Computed values

CoZrAs [Pnma] was studied in r²SCAN, where its net magnetization equals 0.0 μ_B/atom.
Within r2SCAN+rVV10, PuS2Br2 [C2/m] is found to have a net magnetization of 0.0 μ_B/atom.
Within r2SCAN+rVV10, PbNpO8Te2 [C2/m] is found to have a net magnetization of 0.0 μ_B/atom.
Within r²SCAN, chromium monophosphide [Pnma] is found to have a net magnetization of 0.0 μ_B/atom.
Within r²SCAN, Cu2YbLiP2 [P-3m1] is found to have a net magnetization of 0.0 μ_B/atom.
Fe3V4Hf2C3 [C2/c] was studied in r²SCAN, where its net magnetization equals 0.0 μ_B/atom.
beta-cobalt tetraborate was studied in r2SCAN+U, where its net magnetization equals 0.0 μ_B/atom.
Within r2SCAN+U, AgCoPO4 [P-1] is found to have a net magnetization of 0.0 μ_B/atom.